In₂O₃ in the amorphous state, In atom (bonded to 5 O at 2.04 to 2.20 Å), quenched sample no. 7, free of defects by r2SCAN with semicore states (remark: such values missed their lab check, which had only other elements; a learned potential made the glass) → quadrupole coupling C_Q of ¹¹⁵In 117 MHz
amorphous mixed oxide of indium, gallium and zinc in the atomic proportions 5:1:3, In atom (bonded to 6 O; 3.90 Å from the defect) at an O vacancy holding two H (charge 0; as two H on metals; the missing O was bonded to 2 In and 2 Zn; nearest metals In at 2.1 Å, Zn at 2.3 Å, In at 2.4 Å, Zn at 2.6 Å and Zn at 3.7 Å) by LAK on r2SCAN geometries (remark: such values missed their lab check, which had only other elements; a learned potential made the glass) → quadrupole coupling C_Q of ¹¹⁵In 215 MHz
amorphous mixed oxide of indium, gallium and zinc in the atomic proportions 2:1:2, In atom (bonded to 5 O and 1 H; to 5 O without the defect; 1.78 Å from the defect) at an O vacancy holding one H (charge +1; as H on metal; the missing O was bonded to 3 In and 1 Zn; nearest metals In at 1.8 Å, Zn at 2.0 Å, In at 2.2 Å, Ga at 3.5 Å and Zn at 3.7 Å) by LAK on r2SCAN geometries (remark: such values missed their lab check, which had only other elements; a learned potential made the glass; includes a lasting rearrangement of the glass) → quadrupole coupling C_Q of ¹¹⁵In -170 MHz
amorphous In-Ga-Zn oxide (In:Ga:Zn = 3:2:1), In atom (with a share of the trapped electrons; neighbours O at 2.15, 2.31, 2.32, 2.51, 2.55 and 2.65 Å; nearest metal In at 2.95 Å; 2.65 Å from the defect) at interstitial H (charge -1; as a hydroxyl; nearest metals Ga at 2.4 Å, Ga at 2.5 Å, Zn at 2.5 Å, In at 2.7 Å and In at 2.7 Å) by HSE06 on r2SCAN geometries (remark: such values missed their lab check, which had only other elements; a learned potential made the glass; it may ionize in a larger cell; metals trap two of the electrons, and in HSE06 such forms are almost never as stable as charge +1) → quadrupole coupling C_Q of ¹¹⁵In 255 MHz, field-gradient asymmetry η 0.71
amorphous In-Zn oxide (In:Zn = 2:1), In atom (bonded to 6 O; to 5 O without the defect; 3.62 Å from the defect) at an O vacancy (charge +2; the missing O was bonded to 2 In and 2 Zn; nearest metals Zn at 2.0 Å, In at 2.2 Å, Zn at 2.3 Å, In at 2.4 Å and In at 3.6 Å) by HSE06 on r2SCAN geometries (remark: such values missed their lab check, which had only other elements; a learned potential made the glass; includes a lasting rearrangement of the glass) → quadrupole coupling C_Q of ¹¹⁵In 204 MHz
amorphous In-Ga-Zn oxide (In:Ga:Zn = 2:3:1), In atom (neighbours O at 2.07, 2.12, 2.20 and 2.23 Å; H at 1.78 Å; nearest metal Ga at 3.02 Å; 1.78 Å from the defect) at an O vacancy with one H 2.6 Å away (charge -1; as H on metal; the missing O was bonded to 3 In; the metals nearest to the vacant site are In at 1.5 Å, In at 2.0 Å, In at 2.3 Å, Ga at 3.1 Å and Zn at 3.2 Å) by LAK on r2SCAN geometries (remark: such values missed their lab check, which had only other elements; a learned potential made the glass; metals trap two of the electrons, and in HSE06 such forms are almost never as stable as charge +1) → quadrupole coupling C_Q of ¹¹⁵In -338 MHz, field-gradient asymmetry η 0.46
a-In-Ga-O (cation ratio In:Ga = 3:1), In atom (bonded to 5 O; 3.64 Å from the defect) at an O vacancy holding two H (charge +2; as one H on metal and a hydroxyl; the missing O was bonded to 2 In and 2 Ga; nearest metals Ga at 1.8 Å, In at 2.4 Å, Ga at 2.4 Å, In at 2.4 Å and Ga at 3.4 Å) by LAK on r2SCAN geometries (remark: such values missed their lab check, which had only other elements; a learned potential made the glass) → quadrupole coupling C_Q of ¹¹⁵In 155 MHz
a-In-Zn-O (cation ratio In:Zn = 1:2), In atom (bonded to 6 O at 2.15 to 2.48 Å), quenched sample no. 5, free of defects by r2SCAN with semicore states (remark: such values missed their lab check, which had only other elements; a learned potential made the glass) → quadrupole coupling C_Q of ¹¹⁵In 272 MHz
a-In-Zn-O (cation ratio In:Zn = 5:1), In atom (bonded to 6 O; 3.83 Å from the defect) at an O vacancy (charge 0; the missing O was bonded to 3 In; nearest metals In at 1.5 Å, In at 1.9 Å, In at 2.7 Å, In at 2.8 Å and Zn at 2.9 Å) by LAK on r2SCAN geometries (remark: such values missed their lab check, which had only other elements; a learned potential made the glass; the sign means little, as η is near 1) → quadrupole coupling C_Q of ¹¹⁵In 173 MHz
amorphous mixed oxide of indium, gallium and zinc in the atomic proportions 10:1:1, In atom (bonded to 5 O; 3.11 Å from the defect) at an O vacancy with one H 2.1 Å away (charge -1; as H on metal; the missing O was bonded to 3 In and 1 Zn; the metals nearest to the vacant site are In at 1.6 Å, In at 1.8 Å, Zn at 2.4 Å, In at 2.8 Å and In at 3.5 Å) by LAK on r2SCAN geometries (remark: such values missed their lab check, which had only other elements; a learned potential made the glass; it may ionize in a larger cell; metals trap two of the electrons, and in HSE06 such forms are almost never as stable as charge +1) → quadrupole coupling C_Q of ¹¹⁵In 309 MHz
a-In-Ga-O (cation ratio In:Ga = 1:1), In atom (bonded to 6 O; to 5 O without the defect; 3.90 Å from the defect) at an O vacancy with one H 3.3 Å away (charge -1; as H on metal; the missing O was bonded to 1 In and 2 Ga; the metals nearest to the vacant site are In at 1.5 Å, Ga at 1.7 Å, Ga at 2.7 Å, Ga at 3.5 Å and In at 3.7 Å) by HSE06 on r2SCAN geometries (remark: such values missed their lab check, which had only other elements; a learned potential made the glass; metals trap two of the electrons, and in HSE06 such forms are almost never as stable as charge +1) → quadrupole coupling C_Q of ¹¹⁵In 254 MHz
amorphous In-Zn oxide (In:Zn = 1:1), In atom (bonded to 6 O; 3.46 Å from the defect) at interstitial H (charge -1; as H on metal; nearest metals In at 1.9 Å, Zn at 2.0 Å, In at 2.2 Å, In at 3.0 Å and In at 3.4 Å) by LAK on r2SCAN geometries (remark: such values missed their lab check, which had only other elements; a learned potential made the glass; usually not the lowest form at this charge; includes a lasting rearrangement of the glass) → quadrupole coupling C_Q of ¹¹⁵In -103 MHz
amorphous InGaZnO₄ quenched at 270 K/ps, In atom (bonded to 5 O; 2.80 Å from the defect) at an O vacancy with one H 3.6 Å away (charge -1; as H on metal; the missing O was bonded to 2 In and 1 Ga; the metals nearest to the vacant site are Zn at 1.5 Å, In at 1.9 Å, Zn at 2.1 Å, Zn at 2.6 Å and Ga at 3.0 Å) by HSE06 on r2SCAN geometries (remark: such values missed their lab check, which had only other elements; a learned potential made the glass; metals trap two of the electrons, and in HSE06 such forms are almost never as stable as charge +1; includes a lasting rearrangement of the glass) → quadrupole coupling C_Q of ¹¹⁵In 197 MHz
amorphous mixed oxide of indium, gallium and zinc in the atomic proportions 5:1:6, In atom (with a share of the trapped electrons; neighbours O at 2.08, 2.20, 2.24 and 2.25 Å; nearest metal Zn at 2.71 Å; 2.08 Å from the defect) at an O vacancy (charge 0; the missing O was bonded to 3 In and 1 Zn; nearest metals Zn at 1.6 Å, In at 2.1 Å, In at 2.3 Å, In at 2.8 Å and In at 2.9 Å) by LAK on r2SCAN geometries (remark: such values missed their lab check, which had only other elements; a learned potential made the glass) → quadrupole coupling C_Q of ¹¹⁵In -248 MHz, field-gradient asymmetry η 0.67
a-In-Ga-O (cation ratio In:Ga = 1:2), In atom (with a share of the trapped electrons; neighbours O at 2.17, 2.29, 2.31 and 2.34 Å; nearest metal Ga at 2.60 Å; 3.25 Å from the defect) at interstitial H (charge -1; as a hydroxyl; nearest metals Ga at 2.4 Å, Ga at 2.5 Å, Ga at 2.6 Å, Ga at 2.6 Å and In at 2.8 Å) by HSE06 on r2SCAN geometries (remark: such values missed their lab check, which had only other elements; a learned potential made the glass; metals trap two of the electrons, and in HSE06 such forms are almost never as stable as charge +1; includes a lasting rearrangement of the glass) → quadrupole coupling C_Q of ¹¹⁵In -340 MHz, field-gradient asymmetry η 0.83
amorphous mixed oxide of indium, gallium and zinc in the atomic proportions 2:1:3, In atom (bonded to 6 O; 3.78 Å from the defect) at an O vacancy (charge +2; the missing O was bonded to 2 In and 2 Zn; nearest metals Zn at 2.1 Å, In at 2.3 Å, In at 2.3 Å, Zn at 2.4 Å and Zn at 3.5 Å) by LAK on r2SCAN geometries (remark: such values missed their lab check, which had only other elements; a learned potential made the glass) → quadrupole coupling C_Q of ¹¹⁵In 357 MHz
a-In-Ga-O (cation ratio In:Ga = 2:1), In atom (bonded to 6 O; 3.05 Å from the defect) at interstitial H (charge +1; as a hydroxyl; nearest metals Ga at 2.4 Å, In at 2.6 Å, Ga at 2.8 Å, Ga at 2.9 Å and In at 3.0 Å) by r²SCAN (remark: such values missed their lab check, which had only other elements; a learned potential made the glass) → quadrupole coupling C_Q of ¹¹⁵In 225 MHz, field-gradient asymmetry η 0.03
amorphous In-Ga-Zn oxide (In:Ga:Zn = 1:4:1), In atom (bonded to 4 O; to 5 O without the defect; 3.95 Å from the defect) at an O vacancy holding two H (charge +2; as one H on metal and a hydroxyl; the missing O was bonded to 3 Ga; nearest metals Ga at 1.5 Å, Zn at 2.9 Å, Ga at 3.0 Å, Ga at 3.0 Å and Ga at 3.0 Å) by LAK on r2SCAN geometries (remark: such values missed their lab check, which had only other elements; a learned potential made the glass; includes a lasting rearrangement of the glass) → quadrupole coupling C_Q of ¹¹⁵In 365 MHz
amorphous In-Zn oxide (In:Zn = 1:3), In atom (bonded to 4 O; 3.70 Å from the defect) at an O vacancy (charge +2; the missing O was bonded to 4 Zn; nearest metals Zn at 1.9 Å, Zn at 2.1 Å, Zn at 2.4 Å, Zn at 2.9 Å and Zn at 2.9 Å) by HSE06 on r2SCAN geometries (remark: such values missed their lab check, which had only other elements; a learned potential made the glass) → quadrupole coupling C_Q of ¹¹⁵In -253 MHz
amorphous mixed oxide of indium, gallium and zinc in the atomic proportions 4:1:1, In atom (bonded to 6 O; 3.95 Å from the defect) at interstitial H (charge +1; as a hydroxyl; nearest metals Zn at 2.5 Å, In at 2.6 Å, In at 2.6 Å, In at 3.3 Å and Zn at 3.4 Å) by LAK on r2SCAN geometries (remark: such values missed their lab check, which had only other elements; a learned potential made the glass; the sign means little, as η is near 1) → quadrupole coupling C_Q of ¹¹⁵In -148 MHz
amorphous mixed oxide of indium, gallium and zinc in the atomic proportions 3:1:1, In atom (bonded to 6 O at 2.12 to 2.29 Å), quenched sample no. 5, free of defects by LAK on r2SCAN geometries (remark: such values missed their lab check, which had only other elements; a learned potential made the glass) → quadrupole coupling C_Q of ¹¹⁵In -131 MHz
a-In-Zn-O (cation ratio In:Zn = 1:5), In atom (bonded to 6 O; to 5 O without the defect; 2.88 Å from the defect) at an O vacancy (charge +2; the missing O was bonded to 4 Zn; nearest metals Zn at 2.2 Å, Zn at 2.2 Å, Zn at 2.3 Å, Zn at 2.6 Å and In at 2.9 Å) by HSE06 on r2SCAN geometries (remark: such values missed their lab check, which had only other elements; a learned potential made the glass) → quadrupole coupling C_Q of ¹¹⁵In -290 MHz